## hydroxylated α-Al2O3(0001) (15.3 bridging OH/nm²), band of the Hf-O stretch of O bonded to two Al and Hf (mixed with the skeletal bend at Al bonded to six O; Al-O stretch of O bonded to two Al and Hf; one mode per cell) at the reacting site after the step O-H* + HfI4 → O-HfI3* + HI, in-plane cell area of 1.4 nm²
r2SCAN+rVV10 results
remark: not checked against measurements; the product may have lower forms
out-of-plane IR intensity per cell: 120 km/mol

## Si(001)-(2×1) surface terminated with hydrogen except at the reaction site, band of the Si-Cl stretch of Cl bonded to Si (2 modes per cell) at the reacting site after the step SiH2Cl2(g) → SiH2Cl* + Cl* (at the two atoms of one dimer (bare Si and bare Ge)), in-plane cell area of 2.4 nm²
PBEsol results
remark: not checked against measurements; the product may have lower forms; rough, from few k-points
IR intensity per cell summed over both in-plane directions: 29 km/mol

## hydroxylated α-cristobalite SiO2(101) (single silanols, 4.9 OH/nm²), band of the Si-O stretch of O bonded to Hf and Si (mixed with the Hf-O stretch of O bonded to Hf and Si; motion of the slab's own bonds; one mode per cell) at the reacting site after the step O-HfCl3* + H2S → O-HfCl2(SH)* + HCl (earlier: HfCl4 binds at O-H and loses Cl as HCl), in-plane cell area of 1.6 nm²
PBEsol results
remark: not checked against measurements; the product may have lower forms
out-of-plane IR intensity per cell: 280 km/mol

## AlN(0001) with 0.75 ML NH2 and 0.25 ML NH3 on the top-layer Al atoms, band of the torsion of NH2 bonded to Al (mixed with the wag of NH2 bonded to Al; the lower in wavenumber of 2 such; one mode per cell), in-plane cell area of 1.0 nm²
PBEsol results
remark: not checked against measurements; the slab has an unscreened polarization field; rough, from few k-points
IR intensity per cell summed over both in-plane directions: 0.0 km/mol

## β-Si3N4(0001) with 6.0 NH2 and 6.0 NH per nm², band of the antisymmetric Si-N stretch of NH bonded to two Si (mixed with the bend of NH bonded to two Si; one mode per cell) at the reacting site after the step N-H* + MoF6 → N-MoF5* + HF, 1.5 nm² cell
PBEsol results
remark: not checked against measurements; the product may have lower forms; less sure, as it couples to atoms that were held; rough, from few k-points
IR intensity per cell summed over both in-plane directions: 370 km/mol

## (001) facet of monoclinic HfO2 hydroxylated to 7.6 bridging OH sites per nm², band of the symmetric Si-C stretch of CH3 bonded to Si (one mode per cell) at the reacting site after the step O-H* + SiMe3(NMe2) → O-SiMe3* + HNMe2, in-plane cell area of 1.1 nm²
PBEsol results
remark: not checked against measurements; the product may have lower forms; rough, from few k-points
IR intensity per cell summed over both in-plane directions: 1.0 km/mol

## hydroxylated wurtzite ZnO(0001) (5.6 bridging OH/nm²), band of the bend of OH bonded to three Zn (mixed with the bend of OH bonded to Mo and Zn; the lower in wavenumber of 2 such; one mode per cell) at the reacting site after the step O-H* + MoO2Cl2 → O-MoO2Cl* + HCl, in-plane cell area of 1.1 nm²
PBEsol results
remark: not checked against measurements; the slab has an unscreened polarization field; the product may have lower forms
out-of-plane IR intensity per cell: 1.4 km/mol

## Ge(100)-(2×1), with one OH and one H on each dimer, and every OH on the same side of the row, band of the skeletal bend at Hf bonded to three N and O (mixed with the torsion of CH3 bonded to N; skeletal bend at N bonded to two C and Hf; one mode per cell) at the reacting site after the step O-H* + Hf(NMe2)4 → O-Hf(NMe2)3* + HNMe2, 1.3 nm² cell
PBEsol results
remark: not checked against measurements; the product may have lower forms; rough, from few k-points
IR intensity per cell summed over both in-plane directions: 48 km/mol

## fluorinated monoclinic ZrO2(-111), with 18.0 F per nm², band of the Zr-F stretch of F bonded to two Zr (mixed with the antisymmetric Zr-F stretch of F bonded to three Zr; skeletal bend at Zr bonded to five F and three O; 6 modes per cell), in-plane cell area of 1.3 nm²
PBEsol results
remark: not checked against measurements; less sure, as it couples to atoms that were held; rough, from few k-points
IR intensity per cell summed over both in-plane directions: 740 km/mol

## Cl-passivated Si0.5Ge0.5(100)-2×1 surface with one Cl atom per dimer atom, band of the Ge-Cl stretch of Cl bonded to Ge (4 modes per cell), in-plane cell area of 1.2 nm²
PBEsol results
remark: not checked against measurements; one random arrangement of the alloy; rough, from few k-points
IR intensity per cell summed over both in-plane directions: 50 km/mol

## clean Si0.75Ge0.25(001)-2×1, band of the Si-H stretch of SiH bonded to Ge and two Si (one mode per cell) at the reacting site after the step SiH4(g) → SiH3* + H* (at the two atoms of one dimer (bare Si and bare Si)), in-plane cell area of 2.4 nm²
PBEsol results
remark: not checked against measurements; the product may have lower forms; rough, from few k-points
IR intensity per cell summed over both in-plane directions: 8.1 km/mol

## pristine Mo(110) slab, band of the up-and-down vibration of H bonded to three Mo (mixed with the in-plane vibration of H bonded to three Mo; one mode per cell) at the reacting site after the step NH3 → NH2* + H* (NH3 dissociates at a bond to H), in-plane cell area of 1.1 nm²
PBEsol results
remark: not checked against measurements; the product may have lower forms
out-of-plane IR intensity per cell: 0.4 km/mol